ScGa3In4N8 in Pm was studied in DFT (LDA), where its CBM effective mass equals 0.09 mₑ.
Within DFT (r2SCAN), GeHf3O8 in P2/m is found to have a CBM effective mass of 0.55 mₑ.
Within vdW-DF-cx, MoW3S8 in Imm2 (uniaxial [100] strain of +2%, laterally clamped) (remark: doubtful) is found to have a CBM effective mass of 0.56 mₑ.
21R-SiC in R3m (+2% biaxial strain in the (0001) plane, other dimensions held) was studied in DFT (PBEsol), where its CBM effective mass equals 0.42 mₑ. Measurements on unstrained SiC (alpha, wurtzite, P63mc) find an electron mass of 0.6 m_e (300 K).
Within DFT (PBE), a 2D form of Ga2SeS (uniaxially strained by -1% along a shortest lattice vector) is found to have a CBM effective mass of 0.19 mₑ.
Within DFT (PBEsol), AlScO3 in C2/m (+4.5% (001) biaxial strain) is found to have a CBM effective mass of 0.48 mₑ.
cristobalite-type BPO4 in I-4 was studied in DFT (PBE), where its CBM effective mass equals 0.59 mₑ.
Within DFT (PBEsol), Mg4CdO5 in I-4m2 (+1.6% equibiaxial strain in (001), other strain components zero) is found to have a CBM effective mass of 0.33 mₑ.
Within DFT (PBE), Hf2SnO6 in I4/mmm (at 4 GPa) is found to have a CBM effective mass of 0.32 mₑ.
MgPb2Se2Te in P-3m1 (uniaxial [0001] strain of +0.8%) was studied in DFT (LDA), where its CBM effective mass equals 0.20 mₑ.
Within DFT (PBEsol), Na4Au2SbAs in Amm2 (-0.75% biaxial strain in the (100) plane) (remark: doubtful: the gap is so narrow that the bands may be inverted) is found to have a CBM effective mass of 0.12 mₑ.
monoclinic WO3 in P21/c was studied in DFT (PBE) (remark: doubtful), where its CBM effective mass equals 0.42 mₑ. As measured, WO3 (P21/c) has an electron mass of 0.9 m_e (298 K, approximate value).
Within DFT (r2SCAN), a 2D form of ZrSSe (in-plane strain: +1%, biaxial) is found to have a CBM effective mass of 0.47 mₑ.
GeBiSb3Te7 in P3m1 was studied in rVV10 (remark: doubtful: the gap is so narrow that the bands may be inverted), where its CBM effective mass equals 0.10 mₑ.
Within DFT (PBEsol), Sn2GeSiO8 in I-4 (-0.75% (100) biaxial strain) is found to have a CBM effective mass of 0.21 mₑ.
Within revPBE, Mg2SSe in P-4m2 is found to have a CBM effective mass of 0.23 mₑ.